DFT results

Within PBEsol ΔSCF on r2SCAN geometries, B on N's site next to interstitial H in h-BN (P63/mmc) (at the measured lattice, charge +1, atom: B with 1 H at 1.29 Å, 2 N at 1.40 Å and 1 B at 1.84 Å, bonded to the defect's own B) (remark: such values missed their lab check, which had only other elements; less sure, as charge may have moved towards the hole) is found to have a ΔBE(B 1s) vs. defect-free bulk of 1.28 eV.